First-principles data

rhombohedral chromium bromide (CrBr₃) (#148), sheet, 2-layer slab
functional: r²SCAN+rVV10
electron affinity: 4.87 eV